- La2YAg3 (P4/mmm, #123): r2SCAN number of 4d electrons per silver atom in filled states 9.7, barycentre of the filled part of the Ag 4d band referenced to the Fermi energy -5.11 eV
- Y2ZnIn3 (Pmm2, #25): r2SCAN number of 5p electrons per indium atom in filled states 2.4, barycentre of the filled part of the In 5p band referenced to the Fermi energy -2.80 eV
- AgMnIrCl6 (P-31c, #163): r2SCAN+U number of 3p electrons per chlorine atom in filled states 5.5, occupied Cl 3p band centre relative to the VBM -3.42 eV
- NiPdPtIn (F-43m, #216): r2SCAN number of 5s electrons per indium atom in filled states 1.1, barycentre of the filled part of the In 5s band referenced to the Fermi energy -6.74 eV, number of 5p electrons per indium atom in filled states 2.2, barycentre of the filled part of the In 5p band referenced to the Fermi energy -4.06 eV
- RuRhPd2 (R3m, #160): r2SCAN number of 4d electrons per ruthenium atom in filled states 7.1, barycentre of the filled part of the Ru 4d band referenced to the Fermi energy -3.23 eV, number of 4d electrons per rhodium atom in filled states 8.1, barycentre of the filled part of the Rh 4d band referenced to the Fermi energy -3.25 eV, number of 4d electrons per palladium atom in filled states 9.3, barycentre of the filled part of the Pd 4d band referenced to the Fermi energy -2.88 eV
- HfIr3Ga2 (P4/mmm): r2SCAN number of 4p electrons per gallium atom in filled states 2.2, barycentre of the filled part of the Ga 4p band referenced to the Fermi energy -5.08 eV
- Ba6Pt2AsI3 (C2/m): r2SCAN+rVV10 number of 5p electrons per barium atom in filled states 6.0, barycentre of the filled part of the Ba 5p band referenced to the Fermi energy -14.44 eV, number of 5d electrons per platinum atom in filled states 9.5, barycentre of the filled part of the Pt 5d band referenced to the Fermi energy -3.17 eV, number of 4s electrons per arsenic atom in filled states 1.8, barycentre of the filled part of the As 4s band referenced to the Fermi energy -9.93 eV
- ordered MgIn0.5Ga0.5 (Fm-3m, #225): r2SCAN number of 5s electrons per indium atom in filled states 1.5, barycentre of the filled part of the In 5s band referenced to the Fermi energy -5.53 eV, number of 5p electrons per indium atom in filled states 2.9, barycentre of the filled part of the In 5p band referenced to the Fermi energy -2.95 eV, number of 4s electrons per gallium atom in filled states 1.7, barycentre of the filled part of the Ga 4s band referenced to the Fermi energy -5.60 eV